CsRbAg2HfSe4 (space group No. 3), substitutional Bi on the Hf site (Bi(Hf)), 1 in 4
functional: r2SCAN+D3(BJ)-ATM
substitutional energy: 5.19 eV

WTe2 (space group No. 187), 2D sheet, 2 layers
functional: TASK
reciprocal of the direction-averaged inverse hole effective mass: 0.368 mₑ

NbRu3Si2 (space group No. 123), substitutional Ni on the Ru site (Ni(Ru)) (13-fold site), 1 in 12
functional: SOGGA
density of states within about 0.4 eV of the Fermi energy: 0.500 states/eV per atom

Zr3TaS8 (space group No. 166)
functional: rVV10
volume: 22.6 A^3/atom

Ti3MoNi2(110) slab (space group No. 123), 4.4 Å film
functional: HSE06
WF: 4.18 eV

SnSi6C(010) slab (space group No. 8), 3.6 Å film
functional: PBEsol
valence band maximum below the vacuum level: 4.76 eV

B8 MgTe, substitutional Ge on the Te site (Ge(Te)), 4.17% Ge
functional: r²SCAN
total spin moment m_s of the cell: 2 Bohr magnetons

V3P (space group No. 223), substitutional Se on the P site (Se(P)), 1 in 8
functional: GAM
remark: doubtful: it includes the strain energy of another functional's geometry
substitutional energy: 2.24 eV

CaPd2PAs(100) slab (space group No. 107), 4.2 Å film
functional: rMS-RPBEl
density of states within about 0.2 eV of the Fermi energy: 0.315 states/eV per atom

Pt2Cu3Al4 (space group No. 10), neutral Cu monovacancy (V(Cu)) (next to 5 Al, 2 Cu and 3 Pt), 36-atom cell
functional: LDA
density of states within about 0.4 eV of the Fermi energy: 0.369 states/eV per atom

ordered InP0.6Sb0.4 (space group No. 5), neutral P monovacancy (V(P)) (site 2 of 2), 40-atom cell
functional: r2SCAN+SOC
calculated widest DOS gap near the Fermi level E_F: 0.222 eV
calculated occupied-unoccupied gap: 0.000 eV

Ba3LaO4 (space group No. 31)
functional: PBEsol
lowest zone-center optical phonon frequency (negative if imaginary): 47.71 cm⁻¹